{"formula": "orthorhombic Cr2SeSCl2", "sg": "Pmm2", "xc": "r²SCAN+rVV10", "electron effective mass for density of states calculations [m₀]": 2.33, "effective electron mass m_n* in the direction of lowest mass [m₀]": 0.17, "m*_e along the heaviest axis [m₀]": 38.23, "CB to CB+1 separation ΔE at the CBM k-point [eV]": 0.16, "hole DOS mass [m₀]": 1.34, "hole effective mass in the lightest direction [m₀]": 0.34}
{"formula": "Ag16O5", "sg": "P-42m", "xc": "DFT (r2SCAN)", "bandwidth of hyperbolic dispersion [eV]": 0.00, "C*_ab": 13, "CIE 1976 lightness (L*)": 66, "colour coordinate a*": -6, "CIELAB yellow-blue coordinate b*": 12, "minimum plasma energy over polarizations [eV]": 0.08}
{"formula": "LiSrH2I", "sg": "Cmcm", "xc": "DFT (r2SCAN)", "V/N [Å^3/atom]": 21.1}
{"formula": "monoclinic Sr-Mg-Rh compound Sr2Mg2Rh", "sg": "P21/m", "xc": "DFT-PBEsol", "magnetic moment per atom [μB/atom]": 0.00}